DFT results

compound & symmetry & method & result \\
\hline
Cl$_{6}$CsNp & R$\bar{3}$m, #166 & r2SCAN+U & electrons per atom (filled shells, Cs 5p) 6.0; band centre from the valence band top (filled shells, Cs 5p) -6.12 eV; electrons per atom (filled shells, Np 6d) 2.4; electrons per atom (filled shells, Np 5f) 3.7; band centre from the valence band top (filled shells, Np 5f) -1.19 eV; electrons per atom (filled shells, Cl 3p) 5.3 \\
CaHfMn$_{2}$O$_{6}$ & R3, #146 & r2SCAN+U & electrons per atom (filled shells, Mn 3d) 5.0; band centre from the valence band top (filled shells, Mn 3d) -3.93 eV; electrons per atom (filled shells, Hf 5d) 1.7; band centre from the valence band top (filled shells, Hf 5d) -4.67 eV; electrons per atom (filled shells, O 2p) 5.1; band centre from the valence band top (filled shells, O 2p) -3.75 eV \\
AlInZn$_{2}$Zr$_{2}$ & P$\bar{6}$m2, #187 & DFT-r2SCAN & electrons per atom (filled shells, Zr 4d) 3.4; band centre from the Fermi level (filled shells, Zr 4d) -1.93 eV; electrons per atom (filled shells, Zn 3d) 9.9; band centre from the Fermi level (filled shells, Zn 3d) -7.62 eV; electrons per atom (filled shells, In 5s) 1.2; band centre from the Fermi level (filled shells, In 5s) -6.64 eV \\
C11H17CoNO7S2 & C2/c, no. 15 & r2SCAN+rVV10 & electrons per atom (filled shells, N 2p) 3.3; band centre from the valence band top (filled shells, N 2p) -5.81 eV; electrons per atom (filled shells, H 1s) 0.6; band centre from the valence band top (filled shells, H 1s) -6.82 eV; electrons per atom (filled shells, Co 3d) 7.2; band centre from the valence band top (filled shells, Co 3d) -1.86 eV \\
quadruple perovskite TmCu3Mn4O12 & Im-3 & r2SCAN+U & electrons per atom (filled shells, Tm 5d) 1.1; band centre from the Fermi level (filled shells, Tm 5d) -4.46 eV; electrons per atom (filled shells, Cu 3d) 9.2; band centre from the Fermi level (filled shells, Cu 3d) -4.34 eV; electrons per atom (filled shells, Mn 3d) 4.8; band centre from the Fermi level (filled shells, Mn 3d) -5.07 eV \\
C$_{9}$H$_{13}$N$_{5}$O$_{6}$ & P$\bar{1}$, #2 & r2SCAN+rVV10 & electrons per atom (filled shells, N 2p) 3.2; band centre from the valence band top (filled shells, N 2p) -6.10 eV \\
GePd$_{3}$Sn$_{4}$Sr$_{2}$ & P$\bar{4}$m2, #115 & DFT-r2SCAN & electrons per atom (filled shells, Pd 4d) 9.4; band centre from the Fermi level (filled shells, Pd 4d) -3.26 eV; electrons per atom (filled shells, Sn 5s) 1.5; band centre from the Fermi level (filled shells, Sn 5s) -7.49 eV; electrons per atom (filled shells, Sn 5p) 2.9; band centre from the Fermi level (filled shells, Sn 5p) -2.91 eV \\
Bi$_{2}$CuS$_{6}$U & R3, #146 & r2SCAN+rVV10 & electrons per atom (filled shells, U 5f) 2.8; band centre from the valence band top (filled shells, U 5f) -0.82 eV; electrons per atom (filled shells, S 3p) 4.6; band centre from the valence band top (filled shells, S 3p) -2.45 eV \\
BrGaO$_{3}$Sr$_{2}$ & P4/nmm, #129 & r2SCAN+rVV10 & electrons per atom (filled shells, Br 4p) 5.7; band centre from the valence band top (filled shells, Br 4p) -1.84 eV \\
IrPdTa$_{2}$ & P4/mmm, #123 & DFT-r2SCAN & electrons per atom (filled shells, Ta 5d) 4.0; band centre from the Fermi level (filled shells, Ta 5d) -2.68 eV; electrons per atom (filled shells, Ir 5d) 7.8; band centre from the Fermi level (filled shells, Ir 5d) -3.60 eV; electrons per atom (filled shells, Pd 4d) 9.1; band centre from the Fermi level (filled shells, Pd 4d) -3.90 eV \\
SbClF10 & Pbcm & r2SCAN+rVV10 & electrons per atom (filled shells, F 2p) 5.4; band centre from the valence band top (filled shells, F 2p) -2.19 eV \\
AsRhSb & P2$_{1}$/c, #14 & DFT-r2SCAN & electrons per atom (filled shells, Rh 4d) 8.3; band centre from the valence band top (filled shells, Rh 4d) -3.03 eV; electrons per atom (filled shells, Sb 5s) 1.7; band centre from the valence band top (filled shells, Sb 5s) -9.27 eV; electrons per atom (filled shells, Sb 5p) 3.1; band centre from the valence band top (filled shells, Sb 5p) -3.20 eV \\
Bi$_{2}$O$_{8}$Pd$_{3}$Rh & P$\bar{1}$, #2 & DFT-r2SCAN & electrons per atom (filled shells, Bi 6s) 1.8; band centre from the Fermi level (filled shells, Bi 6s) -9.33 eV; electrons per atom (filled shells, Bi 6p) 1.4; band centre from the Fermi level (filled shells, Bi 6p) -4.42 eV; electrons per atom (filled shells, Pd 4d) 8.5; band centre from the Fermi level (filled shells, Pd 4d) -2.95 eV \\
AsAu$_{2}$Ca$_{2}$P & P$\bar{6}$m2, #187 & DFT-r2SCAN & electrons per atom (filled shells, P 3p) 4.5; band centre from the Fermi level (filled shells, P 3p) -3.88 eV \\
Zr3Cu3Al2 & P63/mcm & DFT-r2SCAN & electrons per atom (filled shells, Zr 4d) 3.1; band centre from the Fermi level (filled shells, Zr 4d) -1.93 eV; electrons per atom (filled shells, Cu 3d) 9.6; band centre from the Fermi level (filled shells, Cu 3d) -3.86 eV; electrons per atom (filled shells, Al 3p) 2.6; band centre from the Fermi level (filled shells, Al 3p) -3.59 eV \\
HfPd$_{9}$Ti$_{2}$ & P4/mmm, #123 & DFT-r2SCAN & electrons per atom (filled shells, Hf 5d) 2.7; band centre from the Fermi level (filled shells, Hf 5d) -4.01 eV; electrons per atom (filled shells, Ti 3d) 2.7; band centre from the Fermi level (filled shells, Ti 3d) -3.14 eV; electrons per atom (filled shells, Pd 4d) 9.3; band centre from the Fermi level (filled shells, Pd 4d) -3.92 eV \\
GaO$_{4}$Ta & C2/m, #12 & DFT-r2SCAN & electrons per atom (filled shells, Ga 4s) 0.5; band centre from the valence band top (filled shells, Ga 4s) -5.62 eV; electrons per atom (filled shells, Ga 4p) 0.7; band centre from the valence band top (filled shells, Ga 4p) -3.56 eV; electrons per atom (filled shells, Ta 5d) 2.3; band centre from the valence band top (filled shells, Ta 5d) -3.37 eV \\
Ag$_{2}$F$_{6}$Sn & P4$_{2}$/mnm, #136 & DFT-r2SCAN & electrons per atom (filled shells, F 2p) 5.6; band centre from the valence band top (filled shells, F 2p) -4.20 eV \\
CeNa$_{5}$O$_{4}$ & C2/m, #12 & r2SCAN+U & electrons per atom (filled shells, Ce 5d) 1.6; band centre from the Fermi level (filled shells, Ce 5d) -4.15 eV; electrons per atom (filled shells, Ce 4f) 0.9; band centre from the Fermi level (filled shells, Ce 4f) -2.85 eV; electrons per atom (filled shells, O 2p) 5.0; band centre from the Fermi level (filled shells, O 2p) -3.32 eV \\
Fe$_{2}$LaSi$_{4}$Y & Pm, #6 & DFT-r2SCAN & electrons per atom (filled shells, Fe 3d) 7.0; band centre from the Fermi level (filled shells, Fe 3d) -1.98 eV; electrons per atom (filled shells, Si 3p) 2.9; band centre from the Fermi level (filled shells, Si 3p) -3.46 eV \\
Ag$_{3}$Pd$_{2}$Y & P6/mmm, #191 & DFT-r2SCAN & electrons per atom (filled shells, Y 4d) 1.7; band centre from the Fermi level (filled shells, Y 4d) -2.65 eV; electrons per atom (filled shells, Pd 4d) 9.5; band centre from the Fermi level (filled shells, Pd 4d) -2.67 eV; electrons per atom (filled shells, Ag 4d) 9.8; band centre from the Fermi level (filled shells, Ag 4d) -4.97 eV \\
C$_{6}$H$_{8}$BrN & Pnma, #62 & r2SCAN+rVV10 & electrons per atom (filled shells, Br 4p) 5.7; band centre from the valence band top (filled shells, Br 4p) -0.16 eV \\
KO$_{5}$RbSi$_{2}$ & P2$_{1}$/c, #14 & DFT-r2SCAN & electrons per atom (filled shells, O 2p) 5.2; band centre from the valence band top (filled shells, O 2p) -2.31 eV \\
C$_{30}$H$_{16}$Cl$_{2}$CuN$_{4}$O$_{4}$ & P$\bar{1}$, #2 & r2SCAN+rVV10 & electrons per atom (filled shells, N 2p) 3.2; band centre from the valence band top (filled shells, N 2p) -5.93 eV; electrons per atom (filled shells, H 1s) 0.7; band centre from the valence band top (filled shells, H 1s) -5.83 eV; electrons per atom (filled shells, Cu 3d) 9.3; band centre from the valence band top (filled shells, Cu 3d) -2.08 eV \\